Computed values

crystal	space group	case	experiment	method	remark	result
MnIr$_{5}$	Amm2	-	-	r²SCAN+SOC	-	magnetocrystalline anisotropy K 2.50 MJ/m³; magnetic anisotropy energy (MAE) 1.3 meV per magnetic atom
BiScSe$_{3}$	R3m	hole carriers	-	HSE06+SOC	-	S at carrier concentration 1e+21 cm⁻³ and T = 300 K 22 uV/K
NdMn4Al8	I4/mmm	-	-	r2SCAN meta-GGA	With all its spins parallel, the crystal lies 7.5 meV per spin above this order in r2SCAN, which is far less than in the model. So its spins don't follow the model, and none of these values can be relied on	Néel temperature T$_{N}$ with the 4f magnetic moments neglected 581 K; mean-field ordering temperature excluding 4f moments 840 K; Weiss temperature neglecting the 4f magnetic moments -726 K
MgInVO4	C2/m	-	-	r²SCAN+SOC	-	magnetic anisotropy energy (MAE) 0.049 meV per magnetic atom
LaMnCuGe$_{2}$	I$\bar{4}$m2	-	-	r²SCAN+SOC	-	orbital magnetic moment of lanthanum with spins along c -0.003 μB; orbital magnetic moment of manganese with spins along c 0.009 μB; μ$_{orb}$ of La (spins ∥ a) 0.000 μB; μ$_{orb}$ of Mn (spins ∥ a) 0.009 μB
orthorhombic ZnSb	-	Te-for-Sb substitution	-	HSE06 hybrid DFT	-	charge-state transition level (+/−) referenced to the VBM 0.35 eV; charge-state transition level (+/−) under the CBM 0.27 eV
Ca$_{5}$Ge$_{2}$Sb	I4/mcm	-	-	r2SCAN meta-GGA	-	average Bader volume of Ca 16.4 Å3; average Bader volume of Ge 39.6 Å3; average Bader volume of Sb 56.8 Å3
Zr4CuGa	P4/mcc	-	-	r2SCAN meta-GGA	-	elastic constant C$_{66}$ 6.9 GPa
La$_{3}$Au$_{3}$Bi$_{4}$	I$\bar{4}$3d	O-for-Bi substitution	-	HSE06 hybrid DFT	-	charge-state transition level (2−/3−) referenced to the VBM 0.75 eV; charge-state transition level (2−/3−) under the CBM 0.03 eV
SrAu$_{2}$In	R$\bar{3}$m	Mössbauer hyperfine parameters of 197Au	-	r2SCAN meta-GGA	-	quadrupole splitting (QS) at the Au site 2.31 mm/s; zz component of the Au electric-field-gradient tensor in its principal axis system 21.8 ×10²¹ V/m²; η of the EFG at Au 0.00
vertical Bi$_{2}$Se$_{3}$/PtSe$_{2}$ heterostructure of monolayers	-	-	-	r²SCAN+rVV10 with HSE06 band edges	this method failed a lab check: barrier for holes	valence band lineup (PtSe$_{2}$ measured from Bi$_{2}$Se$_{3}$) 0.381 eV
La$_{3}$Fe$_{2}$O$_{10}$	C2/m	-	-	HSE06 hybrid DFT	-	maximum absolute site-projected moment within Fe spheres 2.65 μB; maximum absolute site-projected moment within O spheres 0.56 μB
Sr$_{2}$TaIr$_{4}$Ge$_{3}$	P$\bar{4}$m2	-	-	r2SCAN meta-GGA	-	modulus of the tantalum nuclear quadrupole coupling e²Qq/h 130 MHz; position of the highest-frequency peak in the tantalum NQR spectrum 27.8 MHz
Ba2CoIr	R3m	-	-	r²SCAN+SOC	-	upper bound on (BH)_max 8 kJ/m³
C$_{20}$H$_{18}$FeO	P2$_{1}$	-	-	r²SCAN+rVV10	-	average Bader charge of H 0.05 e
Sr(H2PO2)2	C2/c	at 300 K	-	r²SCAN+rVV10	-	thermal diffusivity of the lattice 1.8 mm²/s; heat-capacity-weighted anharmonic phonon linewidth as a percentage of frequency 2.1
HfP$_{2}$	Pnma	hole carriers	-	r²SCAN+SOC	The undoped crystal's own electrons and holes change the coefficient by 10 μV/K or more up to 10²¹ per cm³ at 300 K, up to 10²¹ at 600 K and up to 10²¹ at 900 K, and the second set's often at heavier doping and lower temperature too. Those values, of which some even have their sign reversed, hang on the overlap, and on giving electrons and holes the same relaxation time. r2SCAN can close a real gap. HSE06 gives these bands no gap	S at carrier concentration 1e+18 cm⁻³ and T = 300 K 1 uV/K; S at carrier concentration 1e+19 cm⁻³ and T = 300 K 1 uV/K; S at carrier concentration 1e+20 cm⁻³ and T = 300 K 1 uV/K; S at carrier concentration 1e+21 cm⁻³ and T = 300 K -1 uV/K
Sc$_{5}$Ni$_{2}$Au	I4/mcm	Mössbauer hyperfine parameters of 197Au	-	r2SCAN meta-GGA	-	quadrupole splitting (QS) at the Au site 0.70 mm/s; zz component of the Au electric-field-gradient tensor in its principal axis system 6.58 ×10²¹ V/m²; η of the EFG at Au 0.00
PaU2S6	Immm	-	-	r2SCAN meta-GGA	-	average Bader volume of Pa 18.6 Å3; average Bader volume of U 19.7 Å3; average Bader volume of S 25.2 Å3
AgNbTeO6	P-31c	-	-	HSE06+SOC	-	thermopower S (undoped, a direction, 900 K) -951 uV/K; intrinsic Seebeck coefficient along the c axis at 900 K 999 uV/K
Ti$_{2}$Ni$_{2}$PdPtAl$_{2}$	P$\bar{4}$m2	-	-	r2SCAN meta-GGA	-	zz component of the Pt electric-field-gradient tensor in its principal axis system 0.39 ×10²¹ V/m²; η of the EFG at Pt 0.00; η of the EFG at Al 0.83
Cu$_{2}$Cr$_{3}$TiSe$_{8}$	R$\bar{3}$m	-	-	r²SCAN+SOC	-	magnetocrystalline anisotropy K 0.052 MJ/m³; magnetic anisotropy energy (MAE) 0.031 meV per magnetic atom
Cu2IrIn	P4/mmm	-	-	r2SCAN meta-GGA	-	modulus of the iridium nuclear quadrupole coupling e²Qq/h 236 MHz; position of the highest-frequency peak in the iridium NQR spectrum 118 MHz
ceria (CeO2)	Fm-3m	on the r2SCAN structure	band gap 3.2 eV (approximate value)	G₀W₀@r²SCAN	-	calculated VBM–CBM gap 3.2 eV
Sc2(CN2)3	R-3c	at 300 K	-	r2SCAN meta-GGA	-	median mean free path of heat-carrying phonons 40 nm; median τ$_{ph}$ (heat carriers) 11 ps
Ni$_{12}$Zn$_{3}$Al	P4/mmm	-	-	r²SCAN+SOC	-	magnetocrystalline anisotropy K -0.12 MJ/m³; magnetic anisotropy energy (MAE) -0.011 meV per magnetic atom
La3AuO	Pnma	197Au Mössbauer spectrum	-	r²SCAN+rVV10	-	quadrupole splitting (QS) at the Au site 2.13 mm/s; zz component of the Au electric-field-gradient tensor in its principal axis system 18.9 ×10²¹ V/m²; η of the EFG at Au 0.63
Tl$_{2}$U$_{3}$OsO$_{12}$	Cm	-	-	r2SCAN meta-GGA	-	zz component of the Os electric-field-gradient tensor in its principal axis system 1.37 ×10²¹ V/m²; η of the EFG at Os 0.59; modulus of the osmium nuclear quadrupole coupling e²Qq/h 28.4 MHz; position of the highest-frequency peak in the osmium NQR spectrum 15.0 MHz
Bi$_{4}$O$_{4}$Se$_{3}$	Amm2	-	-	HSE06+SOC	-	intrinsic electrical conductivity in the c direction divided by the relaxation time at room temperature 1.2e-06 ×10¹⁸ per Ω m s
3R-CaSi$_{2}$	-	hole carriers	-	HSE06+SOC	-	S at carrier concentration 1e+18 cm⁻³ and T = 900 K -55 uV/K; S at carrier concentration 1e+19 cm⁻³ and T = 900 K -55 uV/K; S at carrier concentration 1e+20 cm⁻³ and T = 900 K -50 uV/K; S at carrier concentration 1e+21 cm⁻³ and T = 900 K 16 uV/K
double perovskite Sr$_{2}$InOsO$_{6}$	-	-	-	r2SCAN meta-GGA	-	zz component of the Os electric-field-gradient tensor in its principal axis system 1.05 ×10²¹ V/m²; η of the EFG at Os 0.69; modulus of the osmium nuclear quadrupole coupling e²Qq/h 21.8 MHz; position of the highest-frequency peak in the osmium NQR spectrum 11.8 MHz
BaIn$_{2}$O$_{4}$	P2$_{1}$/c	La-for-Ba substitution, Wyckoff position 4e (0.25, 0.74, 0.31), at the chemical potential limit most favorable to the defect	-	r²SCAN with HSE06 band edges	further charges may be stable	defect formation energy with E$_{F}$ halfway between the VBM and CBM -0.99 eV